We ran HSEsol on LuSc₂₂MoSe₂₄S₂₄ in P1, #1 (remark: the magnetic order is undecided) and found that its maximum local magnetic moment is 1.90 μB and its magnetic polarization J is 0.02 T.

We ran DFT (r2SCAN) on Ca3Eu2C3P2 in Pnma and found that its maximum local magnetic moment is 6.76 μB, its magnetic polarization J is 0.83 T and its ferromagnetic stabilization energy relative to the lowest competing magnetic order is 7 meV per magnetic atom.

We ran DFT (r2SCAN) on Mn₂Ir₃Ga in P4/mmm, #123 and found that its maximum local magnetic moment is 3.73 μB, its magnetic polarization J is 0.00 T, its magnitude of the spin polarisation P at the Fermi energy is 0.00 % and its ferromagnetic stabilization energy relative to the lowest competing magnetic order is -23 meV per magnetic atom.

When Ta₄Ni₂₅ in I4̄3m, #217 is calculated with DFT (r2SCAN) (remark: the magnetic order is undecided), the maximum local magnetic moment is 0.41 μB, the magnetic polarization J is 0.22 T, the magnitude of the spin polarisation P at the Fermi energy is 39 % and the ferromagnetic stabilization energy relative to the lowest competing magnetic order is 0.0 meV per magnetic atom.

When Ca₃Cu₁₂SnO₁₆ in C2/m, #12 is calculated with hybrid DFT (HSE06) (remark: the magnetic order is undecided), the maximum local magnetic moment is 0.68 μB and the magnetic polarization J is 0.07 T.

When MnAlB in Cmcm, #63 is calculated with DFT (r2SCAN), the maximum local magnetic moment is 2.37 μB, the magnetic polarization J is 0.00 T, the magnitude of the spin polarisation P at the Fermi energy is 0.00 % and the ferromagnetic stabilization energy relative to the lowest competing magnetic order is -97 meV per magnetic atom.

When Ti₅V₃B₈C₄ in R3̄m, #166 is calculated with DFT (r2SCAN) (remark: the magnetic order is undecided), the maximum local magnetic moment is 0.34 μB, the magnetic polarization J is 0.03 T, the magnitude of the spin polarisation P at the Fermi energy is 40 % and the ferromagnetic stabilization energy relative to the lowest competing magnetic order is 1 meV per magnetic atom.

When KBa₂Mg₂Mn₃As₅ in P4/nmm, #129 is calculated with r²SCAN+rVV10, the maximum local magnetic moment is 3.98 μB, the magnetic polarization J is 0.00 T and the ferromagnetic stabilization energy relative to the lowest competing magnetic order is -411 meV per magnetic atom.

We ran hybrid DFT (HSE06) on Co₇AuAs₁₆O₄₈ in C2/m, #12 (remark: the magnetic order is undecided) and found that its maximum local magnetic moment is 2.69 μB, its magnetic polarization J is 0.03 T and its ferromagnetic stabilization energy relative to the lowest competing magnetic order is -7 meV per magnetic atom.

We ran r²SCAN+U+rVV10 on CuGeSiO₅ in Pnma, #62 and found that its maximum local magnetic moment is 0.74 μB, its magnetic polarization J is 0.00 T and its ferromagnetic stabilization energy relative to the lowest competing magnetic order is -2 meV per magnetic atom.

When Cs₃Pt₂ in R3̄, #148 is calculated with r²SCAN+rVV10, the maximum local magnetic moment is 0.22 μB, the magnetic polarization J is 0.00 T and the ferromagnetic stabilization energy relative to the lowest competing magnetic order is -2 meV per magnetic atom.

We ran DFT (r2SCAN) on CoGa₂ in Fddd, #70 and found that its maximum local magnetic moment is 1.10 μB, its magnetic polarization J is 0.29 T, its magnitude of the spin polarisation P at the Fermi energy is 87 % and its ferromagnetic stabilization energy relative to the lowest competing magnetic order is 42 meV per magnetic atom.

When Ca₃CrO₅ in P4/nmm, #129 is calculated with r²SCAN+U (remark: the magnetic order is undecided), the maximum local magnetic moment is 1.52 μB, the magnetic polarization J is 0.00 T and the ferromagnetic stabilization energy relative to the lowest competing magnetic order is -1 meV per magnetic atom.

We ran DFT (r2SCAN) on Cr₃TeSe₃ in P6₃/m, #176 and found that its maximum local magnetic moment is 3.25 μB, its magnetic polarization J is 0.68 T, its magnitude of the spin polarisation P at the Fermi energy is 100 % and its ferromagnetic stabilization energy relative to the lowest competing magnetic order is 24 meV per magnetic atom.

When NpB6O12 in P1 is calculated with r²SCAN+rVV10 (remark: the magnetic order is undecided), the maximum local magnetic moment is 0.78 μB, the magnetic polarization J is 0.00 T and the ferromagnetic stabilization energy relative to the lowest competing magnetic order is 0.0 meV per magnetic atom.

We ran DFT (r2SCAN) on LiZn₆Mo₁₆TcO₅₆ in P1, #1 (remark: the magnetic order is undecided) and found that its maximum local magnetic moment is 1.47 μB, its magnetic polarization J is 0.02 T and its ferromagnetic stabilization energy relative to the lowest competing magnetic order is 0.0 meV per magnetic atom.

We ran r²SCAN+U on CmTi2O6 in C2/m and found that its maximum local magnetic moment is 5.70 μB and its magnetic polarization J is 0.62 T.

We ran DFT (r2SCAN) on Sr2CoRuO6 in C2/m and found that its maximum local magnetic moment is 2.83 μB, its magnetic polarization J is 0.00 T and its ferromagnetic stabilization energy relative to the lowest competing magnetic order is -62 meV per magnetic atom.

When Mn₂B in P3̄m1, #164 is calculated with DFT (r2SCAN), the maximum local magnetic moment is 2.77 μB, the magnetic polarization J is 0.00 T, the magnitude of the spin polarisation P at the Fermi energy is 0.00 % and the ferromagnetic stabilization energy relative to the lowest competing magnetic order is -136 meV per magnetic atom.

When Gd2Si2O7 in C2/m is calculated with r²SCANh, the maximum local magnetic moment is 6.88 μB, the magnetic polarization J is 0.00 T and the ferromagnetic stabilization energy relative to the lowest competing magnetic order is -2 meV per magnetic atom.

When spinel LiRh₂O₄ is calculated with DFT (r2SCAN), the maximum local magnetic moment is 0.28 μB, the magnetic polarization J is 0.15 T, the magnitude of the spin polarisation P at the Fermi energy is 96 % and the ferromagnetic stabilization energy relative to the lowest competing magnetic order is 11 meV per magnetic atom.

We ran DFT (r2SCAN) on Fe7Au in P4/mmm and found that its maximum local magnetic moment is 3.08 μB, its magnetic polarization J is 0.00 T, its magnitude of the spin polarisation P at the Fermi energy is 0.00 % and its ferromagnetic stabilization energy relative to the lowest competing magnetic order is -5 meV per magnetic atom.

When Zr3AlO in Pm-3m is calculated with DFT (r2SCAN) (remark: the magnetic order is undecided), the maximum local magnetic moment is 0.09 μB, the magnetic polarization J is 0.10 T, the magnitude of the spin polarisation P at the Fermi energy is 5 % and the ferromagnetic stabilization energy relative to the lowest competing magnetic order is 0.7 meV per magnetic atom.

When Mn₃Pd₆Pb in P4/mmm, #123 is calculated with DFT (r2SCAN), the maximum local magnetic moment is 4.15 μB, the magnetic polarization J is 0.01 T, the magnitude of the spin polarisation P at the Fermi energy is 36 % and the ferromagnetic stabilization energy relative to the lowest competing magnetic order is -170 meV per magnetic atom.

We ran r²SCAN+U on CuB2O4 in I-4 and found that its maximum local magnetic moment is 0.73 μB, its magnetic polarization J is 0.00 T and its ferromagnetic stabilization energy relative to the lowest competing magnetic order is -1 meV per magnetic atom.

When FeGaAlSe4 in I-4 is calculated with DFT (r2SCAN), the maximum local magnetic moment is 3.36 μB, the magnetic polarization J is 0.00 T and the ferromagnetic stabilization energy relative to the lowest competing magnetic order is -2 meV per magnetic atom.

We ran r²SCAN+rVV10 on Ba₂FeS₄ in Pnma, #62 and found that its maximum local magnetic moment is 3.09 μB, its magnetic polarization J is 0.00 T, its magnitude of the spin polarisation P at the Fermi energy is 0.00 % and its ferromagnetic stabilization energy relative to the lowest competing magnetic order is -25 meV per magnetic atom.

We ran r²SCAN+rVV10 on GdSnMoI₇O₂₄ in P1, #1 (remark: the magnetic order is undecided) and found that its maximum local magnetic moment is 6.84 μB, its magnetic polarization J is 0.16 T and its ferromagnetic stabilization energy relative to the lowest competing magnetic order is 0.0 meV per magnetic atom.

We ran DFT (r2SCAN) on Gd₂HfO₅ in Cmcm, #63 and found that its maximum local magnetic moment is 6.83 μB, its magnetic polarization J is 0.00 T and its ferromagnetic stabilization energy relative to the lowest competing magnetic order is -4 meV per magnetic atom.

We ran DFT (r2SCAN) on Hf₂Pb₂B in P3̄m1, #164 (remark: the magnetic order is undecided) and found that its maximum local magnetic moment is 0.09 μB, its magnetic polarization J is 0.08 T and its magnitude of the spin polarisation P at the Fermi energy is 21 %.

When Mn₃Pd₆Sn in C2/m, #12 is calculated with DFT (r2SCAN), the maximum local magnetic moment is 4.16 μB, the magnetic polarization J is 0.00 T, the magnitude of the spin polarisation P at the Fermi energy is 29 % and the ferromagnetic stabilization energy relative to the lowest competing magnetic order is -159 meV per magnetic atom.

We ran DFT (r2SCAN) on ZnTi2O4 in P41212 and found that its maximum local magnetic moment is 0.63 μB, its magnetic polarization J is 0.00 T and its ferromagnetic stabilization energy relative to the lowest competing magnetic order is -12 meV per magnetic atom.